Compound & System & Functional & Remark & Result \\
\hline
wurtzite AlN & Au substitutional on Al (Au_Al), charge -1, spin 1/2, about C3v symmetry, nucleus: N with 4 Al at 1.91 Å, 3.05 Å from the atom with the most spin & r²SCAN on HSE06 geometries & in a test radical the isotropic part was over 25% off the all-electron value & ¹⁴N Fermi contact hyperfine constant 11.6 MHz; dipolar hyperfine coupling T of ¹⁴N (A∥ = A_iso + 2T) 2.10 MHz \\
hexagonal BN & Al substitutional on B adjacent to a N-on-B antisite (Al_B–N_B), at the measured lattice, charge -1, spin 1/2, about C1 symmetry, nucleus: N with 3 B at 1.44 to 1.50 Å, 1.5 Å from the atom with the most spin & DFT-HSE06 & this charge is never the stable one; a lower, rearranged state exists & ¹⁴N Fermi contact hyperfine constant 25.4 MHz; dipolar hyperfine coupling T of ¹⁴N (A∥ = A_iso + 2T) 4.05 MHz; C_Q(¹⁴N) 0.78 MHz; EFG asymmetry parameter η 0.76; spin density integrated over the atom's Voronoi cell 0.083 electrons; s-projected spin magnetization within the atom's PAW sphere 0.008 electrons \\
wurtzite GaN & Ca substitutional on Ga adjacent to a Sc substitutional on Ga (Ca_Ga–Sc_Ga), charge 0, spin 1/2, about C1 symmetry, nucleus: N with 4 Ga at 1.92 to 1.96 Å, 2.88 Å from the atom with the most spin & r²SCAN on HSE06 geometries & in a test radical the isotropic part was over 25% off the all-electron value & ¹⁴N Fermi contact hyperfine constant 4.94 MHz; dipolar hyperfine coupling T of ¹⁴N (A∥ = A_iso + 2T) 3.83 MHz \\